Computed values

Q: What does r2SCAN meta-GGA give for SrCaPd2 (Fm-3m)?
A: The cell volume per atom is 24 Å³ per atom.

Q: What does r2SCAN meta-GGA give for Pd2AgCd (I4/mmm, No. 139)?
A: The D_calc is 10.92 g/cm^3, the energy above the convex hull of competing phases is -10 meV/atom, the E_coh is 3.34 eV atom⁻¹ and the electronic DOS g(EF) is 0.22 per eV per atom.